{"formula": "MgSc2SnO6", "case": "(10-10) film, about 9 Å thick (on the ordered crystal's own axes), with Ga for the outermost Sc", "xc": "r2SCAN", "electron affinity [eV]": 4.81}
{"formula": "Ti2W2N3", "sg": "I4/mmm", "xc": "HSE06", "density of states within about 0.4 eV of the Fermi level [states/eV per atom]": 0.271}
{"formula": "MoWTaP3", "sg": "#146", "case": "Zr_Ta center, site fraction 1/4", "xc": "SevenNet-l3i5 (machine-learned potential)", "substitution energy [eV]": -0.35}
{"formula": "Al5Ga", "sg": "#187", "case": "(11-20) facet, film thickness 4.3 Å", "xc": "HISS+SOC", "remark": "doubtful: it includes the strain energy of another functional's geometry", "surface energy [J/m²]": 0.96}
{"formula": "BaAg2", "sg": "P6/mmm", "case": "(11-20) surface, 14.4 Å film", "xc": "r2SCAN", "mean distance to the nearest neighbour [Å]": 3.018, "distance between the film's outermost nuclei [Å]": 12.06, "shortest distance between two atoms [Å]": 2.776}
{"formula": "ScIr2Ga4", "sg": "R-3m", "case": "Zn substituting for Ga (10-fold site), 1 in 16", "xc": "rev-vdW-DF2", "density of states within about 0.4 eV of the Fermi level [states/eV per atom]": 0.471}
{"formula": "CrCdTlCl6", "sg": "#149", "case": "(11-20) facet, film thickness 13.0 Å", "xc": "PBEsol", "ionization potential [eV]": 6.32}
{"formula": "Mn3V6Ti2Zr", "sg": "#71", "xc": "vdW-DF", "density of states within about 0.4 eV of the Fermi level [states/eV per atom]": 1.139}
{"formula": "Mg4Zn3", "sg": "P63/m", "case": "(0001) surface, 11.5 Å film", "xc": "optB88-vdW", "density of states within about 0.2 eV of the Fermi level [states/eV per atom]": 0.413}
{"formula": "TaZrC2", "sg": "#59", "xc": "optB88-vdW", "density of states within about 0.2 eV of the Fermi level [states/eV per atom]": 0.280}
{"formula": "TaScCaBaO6", "sg": "#216", "xc": "LDA", "mean electron mass [electron masses]": 0.52}
{"formula": "GaAg8", "sg": "#139", "case": "(1 0 0) facet, film thickness 8.5 Å", "xc": "r²SCAN+SOC", "remark": "doubtful: it includes the strain energy of another functional's geometry", "surface energy [J/m²]": 1.06}